First-principles data

With LC-ωPBE-D3(BJ)/SMD//B3LYP-D4, we obtain for the aqueous cleavage of the B-O bond of B(OH)2-OSi(OH)3 (a cluster model of borosilicate glass) by water (helped by NH4⁺) (3 further explicit waters, etchant at 1 mol/L, associative path) (remark: this method missed its lab check; the change with temperature is unreliable) a base-10 logarithm of the per-bond Eyring rate in s⁻¹ at 80 °C and an etchant concentration of 1 mol L⁻¹ of 2.0.

With r²SCAN-D4/SMD//B3LYP-D4, we obtain for the aqueous In(OH)₂(H₂O)-OIn(OH)₂(H₂O) + HCl reaction (In–O cleavage, In₂O₃ cluster model) (route starting with metal binding of the new group, in 1 M pre-associated etchant with 3 extra explicit solvent waters) (remark: this method missed its lab check; the change with temperature is unreliable; the metal has fewer neighbors than in many solids, so may react far more easily than its film; the metal may hold too few waters; ωB97M-V's barriers on metals are below measured ones; forms with a further bridge, which can be much lower, were left out) a log10 of the reaction rate per bond in 1/s from the Eyring equation at 80 °C with the preassociated etchant complex at 1 M of 8.2.

Calculations on the aqueous cleavage of the Si-N bond of Si(OSi(OH)3)(OH)2-NHSiH3 (a cluster model of nitride with silica on it) by OH⁻ (3 further explicit waters, etchant at 1 mol/L, associative path) with r²SCAN-D4/SMD//B3LYP-D4 (remark: this method missed its lab check; the change with temperature is unreliable; ωB97M-V's Si-N barriers are far below those from measured etch rates) yield a base-10 logarithm of the per-bond Eyring rate in s⁻¹ at 80 °C and an etchant concentration of 1 mol L⁻¹ of 4.8.

Calculations on the acidic hydrolysis of SiH(SiH₃)₂–F (a cluster model for Si after halogen-based etching) at its Si–F bond by H₃O⁺ in water (3 extra explicit H2O, [etchant] = 1 M, associative pathway) with LC-ωPBE-D3(BJ)/SMD//B3LYP-D4 (remark: this method missed its lab check; the change with temperature is unreliable; probably too high, as the hydronium must stay beside the bond) yield a base-10 logarithm of the per-bond Eyring rate in s⁻¹ at 80 °C and an etchant concentration of 1 mol L⁻¹ of -1.5 and a base-10 logarithm of the per-bond Eyring rate in s⁻¹ at 160 °C and an etchant concentration of 1 mol L⁻¹ of -0.7.

With ωB97M-V/C-PCM//B3LYP-D4, we obtain for the aqueous cleavage of the Si-C bond of SiF3-CH3 (a cluster model of a low-k organosilicate) by NH2O⁻ (3 further explicit waters, etchant at 1 mol/L, associative path) (remark: this method missed its lab check; the change with temperature is unreliable) a base-10 logarithm of the per-bond Eyring rate in s⁻¹ at 80 °C and an etchant concentration of 1 mol L⁻¹ of -8.1.

Calculations on the F⁻-assisted Si–Ge hydrolysis step in the aqueous etching of SiGe (modeled by the SiH₂(GeH₃)-GeH₃ cluster) (reactants plus 3 explicit H2O, etchant conc. 1 M, direct non-adduct route) with ωB97M-V/C-PCM//B3LYP-D4 (remark: this method missed its lab check; the change with temperature is unreliable; ωB97M-V's barriers for Ge and SiGe are far above those from measured etch rates) yield a base-10 logarithm of the per-bond Eyring rate in s⁻¹ at 80 °C and an etchant concentration of 1 mol L⁻¹ of -0.6.

Calculations on the aqueous cleavage of the Si-Ge bond of Si(OH)3-GeH3 (a cluster model of SiGe) by HF (3 further explicit waters, etchant at 1 mol/L, associative path) with r²SCAN-D4/SMD//B3LYP-D4 (remark: this method missed its lab check; the change with temperature is unreliable; ωB97M-V's barriers for Ge and SiGe are far above those from measured etch rates) yield a base-10 logarithm of the per-bond Eyring rate in s⁻¹ at 80 °C and an etchant concentration of 1 mol L⁻¹ of 4.3.

Calculations on H₂O₂ oxidation of the Ge–Ge linkage of GeH(GeH₃)F-GeH₃ (a molecular model of germanium) in water (3 more waters included explicitly, 1 mol dm⁻³ etchant, oxidation proceeds stepwise) with ωB97M-V/C-PCM//B3LYP-D4 (remark: this method missed its lab check; the change with temperature is unreliable; ωB97M-V's barriers for Ge and SiGe are far above those from measured etch rates) yield a base-10 logarithm of the per-bond Eyring rate in s⁻¹ at 80 °C and an etchant concentration of 1 mol L⁻¹ of -8.7.

With ωB97M-V/C-PCM//B3LYP-D4, we obtain for aqueous Si–N cleavage in a silicon nitride cluster model (ring Si(OH)₂NH(SiH₂NH)₂, site Si(OH)₂-NH, etching species HF₂⁻) (3 extra explicit H2O, [etchant] = 1 M, associative pathway) (remark: this method missed its lab check; the change with temperature is unreliable; ωB97M-V's Si-N barriers are far below those from measured etch rates) a base-10 logarithm of the per-bond Eyring rate in s⁻¹ at 80 °C and an etchant concentration of 1 mol L⁻¹ of 1.3.

With LC-ωPBE-D3(BJ)/SMD//B3LYP-D4, we obtain for the aqueous cleavage of the Si-N bond of Si(NHSiH3)2(OH)-NHSiH3 (a cluster model of silicon nitride) by water (helped by HF) (3 further explicit waters, etchant at 1 mol/L, associative path) (remark: this method missed its lab check; the change with temperature is unreliable; ωB97M-V's Si-N barriers are far below those from measured etch rates) a base-10 logarithm of the per-bond Eyring rate in s⁻¹ at 80 °C and an etchant concentration of 1 mol L⁻¹ of 1.5.

With LC-ωPBE-D3(BJ)/SMD//B3LYP-D4, we obtain for the aqueous cleavage of the Si-C bond of Si(OH)3-CH2OH (a cluster model of a low-k film, as made or after a plasma) by acid hydrolysis with H3O⁺ (3 further explicit waters, etchant at 1 mol/L, dissociative path) (remark: this method missed its lab check; the change with temperature is unreliable; probably too high, as the hydronium must stay beside the bond) a base-10 logarithm of the per-bond Eyring rate in s⁻¹ at 80 °C and an etchant concentration of 1 mol L⁻¹ of -16.9 and a base-10 logarithm of the per-bond Eyring rate in s⁻¹ at 160 °C and an etchant concentration of 1 mol L⁻¹ of -13.3.

Calculations on the Si(SiH₃)₃-H + H₂O₂ reaction (aqueous Si-H oxidation, cluster model of Si) (3 more waters included explicitly, 1 mol dm⁻³ etchant, oxidation proceeds stepwise) with LC-ωPBE-D3(BJ)/SMD//B3LYP-D4 (remark: this method missed its lab check; the change with temperature is unreliable) yield a base-10 logarithm of the per-bond Eyring rate in s⁻¹ at 80 °C and an etchant concentration of 1 mol L⁻¹ of -14.2.

Calculations on OH⁻-induced rupture of the Ge–Ge bond in the model SiGe cluster GeH(GeH₃)(SiH₃)-GeH₃ in water (reactants plus 3 explicit H2O, etchant conc. 1 M, direct non-adduct route) with PBE0-D3(BJ)/SMD//B3LYP-D4 (remark: this method missed its lab check; the change with temperature is unreliable; ωB97M-V's barriers for Ge and SiGe are far above those from measured etch rates) yield a base-10 logarithm of the per-bond Eyring rate in s⁻¹ at 80 °C and an etchant concentration of 1 mol L⁻¹ of -5.3.

Calculations on the reaction of H₃PO₄ with the yttrium silicate model compound Y(OH)₂(H₂O)-OSi(OH)₃ to break the Y–O bond under aqueous conditions (3 additional explicit waters, etchant concentration 1 mol/L, via initial coordination of the entering group to the metal) with LC-ωPBE-D3(BJ)/SMD//B3LYP-D4 (remark: this method missed its lab check; the change with temperature is unreliable; rough, as its top isn't a saddle; the metal has fewer neighbors than in many solids, so may react far more easily than its film; the metal may hold too few waters; ωB97M-V's barriers on metals are below measured ones; forms with a further bridge, which can be much lower, were left out) yield a base-10 logarithm of the per-bond Eyring rate in s⁻¹ at 80 °C and an etchant concentration of 1 mol L⁻¹ of 6.2 and a base-10 logarithm of the per-bond Eyring rate in s⁻¹ at 160 °C and an etchant concentration of 1 mol L⁻¹ of 7.3.

With r²SCAN-D4/SMD//B3LYP-D4, we obtain for the Ge–H bond-breaking reaction of GeH₂(SiH₃)–H, a cluster model for SiGe, with OH⁻(aq) (reactants plus 3 explicit H2O, etchant conc. 1 M, direct non-adduct route) (remark: this method missed its lab check; the change with temperature is unreliable; ωB97M-V's barriers for Ge and SiGe are far above those from measured etch rates) a base-10 logarithm of the per-bond Eyring rate in s⁻¹ at 80 °C and an etchant concentration of 1 mol L⁻¹ of -6.1.

With LC-ωPBE-D3(BJ)/SMD//B3LYP-D4, we obtain for the aqueous cleavage of the In-N bond of In(OH)F(H2O)-NHIn(OH)2(H2O) (a cluster model of InN) by water (3 further explicit waters, in pure water, hydrolysis) (remark: this method missed its lab check; the change with temperature is unreliable; the metal has fewer neighbors than in many solids, so may react far more easily than its film; the metal may hold too few waters; ωB97M-V's barriers on metals are below measured ones; forms with a further bridge, which can be much lower, were left out) a log10 of the Eyring rate constant per bond (s⁻¹) in pure water at 80 °C of 2.7 and a log10 of the Eyring rate constant per bond (s⁻¹) in pure water at 160 °C of 4.5.